Calculated properties

With r²SCAN, we obtain for the tetragonal Pt8Ni (0 0 1) surface (space group I4/mmm) (3.9 Å film) a γ_surf of 2.1 J m⁻².